Simulation summary

- low quartz (silicon(IV) oxide), Sn_Si-V_Si associate, global-minimum configuration found for each charge state: HSE (remark: depends on the cell's size; it may have changed its form; not checked against measurements) formation energy change ΔE_form of the defect in charge state 0 for a +1.5% hydrostatic change in cell volume -3 meV